When Sc2O2ICl (Pmm2) is calculated with hybrid DFT (HSE06), the calculated energy gap is 3.08 eV.

We ran r2SCAN+rVV10 on tripotassium orthovanadate (K3VO4) (P213) and found that its calculated energy gap is 4.50 eV.

We ran hybrid DFT (HSE06) on Cs3BN2 (C2/c) and found that its calculated energy gap is 2.68 eV.

When TlOCl (R-3m) (start: r²SCAN) is calculated with GW (G0W0 from r2SCAN), the calculated energy gap is 1.90 eV.

We ran G0W0 with spin-orbit coupling on Tl3InCl4 (P4mm) and found that its calculated energy gap is 2.60 eV.

We ran hybrid DFT (HSE06) on Th2COF2 (R3m) and found that its calculated energy gap is 2.89 eV.

When LiPdPtAl (F-43m) is calculated with DFT-PBEsol, the calculated energy gap is 0.00 eV.

We ran GW (G0W0 from r2SCAN) on LiScS2 (R-3m) and found that its calculated energy gap is 3.12 eV.

When CaCuF4 (I4/mcm) is calculated with hybrid DFT (HSE06), the calculated energy gap is 5.64 eV.

When TlLaO2 (R-3m) is calculated with DFT (r2SCAN), the calculated energy gap is 2.26 eV.

When trigonal diyttrium dioxide sulfide is calculated with hybrid DFT (HSE06), the calculated energy gap is 4.20 eV. Experimentally, it has a band gap of 4.7 eV.

We ran r2SCAN+D4 on Bi4HgS2I2 (C2/m) and found that its calculated energy gap is 1.22 eV.

When Ag2CdZn (P4/mmm) is calculated with DFT (r2SCAN), the calculated energy gap is 0.00 eV.

We ran hybrid DFT (HSE06) on Sr3YbS4 (Pm-3m) and found that its calculated energy gap is 1.82 eV.

When CdF2·2H2O (C2/m) is calculated with hybrid DFT (HSE06), the calculated energy gap is 5.91 eV.

We ran hybrid DFT (HSE06) on TaI2ClF6 (P21212) and found that its calculated energy gap is 2.25 eV.